Computed values

* Pt$_3$GeSi$_2$ (P2$_1$/m, #11): r2SCAN CIE L* 75, CIELAB red-green coordinate a* 0.00, CIELAB b* 2, C* value in CIELAB color space 2
* Zn$_4$Au$_3$Mg (Immm, #71): r2SCAN CIE L* 90, CIELAB red-green coordinate a* 1, CIELAB b* 4, C* value in CIELAB color space 4
* Al$_7$Ga$_4$La$_3$ (C2/m, #12): r2SCAN CIE L* 83, CIELAB red-green coordinate a* 1, CIELAB b* -1, C* value in CIELAB color space 1
* Ba2PtAuIn4 (Amm2): r2SCAN CIE L* 78, CIELAB red-green coordinate a* -1, CIELAB b* 2, C* value in CIELAB color space 2
* NbZr$_2$Ca$_3$N$_6$ (C2/m, #12): r2SCAN CIE L* 56, CIELAB red-green coordinate a* -4, CIELAB b* -13, C* value in CIELAB color space 14
* Ag2CuTeS4 (I-4): r2SCAN CIE L* 69, CIELAB red-green coordinate a* 2, CIELAB b* 9, C* value in CIELAB color space 9
* Zn$_4$CuBa (C2/m, #12): r2SCAN CIE L* 85, CIELAB red-green coordinate a* -3, CIELAB b* 1, C* value in CIELAB color space 3
* Zn$_7$PtSr$_2$ (P$\bar{4}$m2, #115): r2SCAN CIE L* 88, CIELAB red-green coordinate a* -1, CIELAB b* 10, C* value in CIELAB color space 10
* SnAuTi$_2$ (P4/mmm, #123): r2SCAN CIE L* 75, CIELAB red-green coordinate a* 0.00, CIELAB b* 4, C* value in CIELAB color space 4
* CaPd2Ga5 (Immm): r2SCAN CIE L* 86, CIELAB red-green coordinate a* -2, CIELAB b* 5, C* value in CIELAB color space 5
* Mg2NiIr3Ge4 (P-4m2): r2SCAN CIE L* 81, CIELAB red-green coordinate a* -4, CIELAB b* 6, C* value in CIELAB color space 7
* TaY$_2$B$_6$ (P6/mmm, #191): r2SCAN CIE L* 74, CIELAB red-green coordinate a* 0.00, CIELAB b* 4, C* value in CIELAB color space 4
* Cr$_4$TiHf (F$\bar{4}$3m, #216): r2SCAN CIE L* 85, CIELAB red-green coordinate a* -1, CIELAB b* 5, C* value in CIELAB color space 5
* La2Cu3AuSn4 (P-4m2): r2SCAN CIE L* 79, CIELAB red-green coordinate a* -1, CIELAB b* 2, C* value in CIELAB color space 2
* ZnMn$_2$C (P6$_3$/mmc, #194): r2SCAN CIE L* 75, CIELAB red-green coordinate a* 2, CIELAB b* 2, C* value in CIELAB color space 3
* Au$_4$LaBa (I$\bar{4}$m2, #119): r2SCAN CIE L* 76, CIELAB red-green coordinate a* -2, CIELAB b* 5, C* value in CIELAB color space 5
* PdZr$_2$Sb (P2$_1$/m, #11): r2SCAN CIE L* 72, CIELAB red-green coordinate a* 1, CIELAB b* -2, C* value in CIELAB color space 2
* NiMg$_3$ (Pnma, #62): r2SCAN CIE L* 88, CIELAB red-green coordinate a* -2, CIELAB b* -1, C* value in CIELAB color space 2
* Sn$_3$AuPd$_5$ (P6$_3$/mcm, #193): r2SCAN CIE L* 77, CIELAB red-green coordinate a* 1, CIELAB b* 7, C* value in CIELAB color space 7
* AlZn$_3$Pd$_3$ (R$\bar{3}$m, #166): r2SCAN CIE L* 89, CIELAB red-green coordinate a* -3, CIELAB b* 21, C* value in CIELAB color space 21
* Zn$_5$CuPt$_2$ (I4/mmm, #139): r2SCAN CIE L* 91, CIELAB red-green coordinate a* -5, CIELAB b* 24, C* value in CIELAB color space 24
* Cu$_{10}$ScY (Pmmm, #47): r2SCAN CIE L* 81, CIELAB red-green coordinate a* 2, CIELAB b* 6, C* value in CIELAB color space 7
* ZnPdRhLa$_2$ (P2$_1$/m, #11): r2SCAN CIE L* 76, CIELAB red-green coordinate a* 0.00, CIELAB b* 0.00, C* value in CIELAB color space 0.00
* AgLiBr$_3$ (Cc, #9): r2SCAN+rVV10 CIE L* 48, CIELAB red-green coordinate a* 3, CIELAB b* 19, C* value in CIELAB color space 19
* SnPdRhMg (F$\bar{4}$3m, #216): r2SCAN CIE L* 69, CIELAB red-green coordinate a* -1, CIELAB b* 10, C* value in CIELAB color space 10
* GaTi$_3$CN (P$\bar{3}$m1, #164): r2SCAN CIE L* 78, CIELAB red-green coordinate a* -1, CIELAB b* 3, C* value in CIELAB color space 3
* GaPd$_2$BaSb (P4/nmm, #129): r2SCAN CIE L* 77, CIELAB red-green coordinate a* 7, CIELAB b* 15, C* value in CIELAB color space 16
* AlNi$_6$Ti (P4/mmm, #123): r2SCAN CIE L* 85, CIELAB red-green coordinate a* 3, CIELAB b* 3, C* value in CIELAB color space 5
* Rh$_4$NiCa$_2$B$_4$ (Fmmm, #69): r2SCAN CIE L* 77, CIELAB red-green coordinate a* 2, CIELAB b* 8, C* value in CIELAB color space 8
* Ti4MnRu3 (P4/mmm): r2SCAN CIE L* 80, CIELAB red-green coordinate a* 1, CIELAB b* 0.00, C* value in CIELAB color space 1
* BiGaIn$_2$ (P4/mmm, #123): r2SCAN+rVV10 CIE L* 94, CIELAB red-green coordinate a* 1, CIELAB b* -1, C* value in CIELAB color space 1
* Al$_2$Cu$_3$Zr$_3$ (P6$_3$/mcm, #193): r2SCAN CIE L* 81, CIELAB red-green coordinate a* 1, CIELAB b* 2, C* value in CIELAB color space 2